single O vacancy near where Al2O3 meets the In-terminated (001) face of InP, 0.1 Å into the amorphous Al2O3 from interface 1, the upper cation-terminated (001) face of InP against Al2O3, at a site bonded to 1 Al + 2 In by HISS (remark: one site in one model; a metastable level in HSE06; includes a wider rearrangement of the stack; not converged with the cell's size; the same calculation in HSE06 missed its lab check) -> transition level above valence band of InP (+1/0) 0.39 eV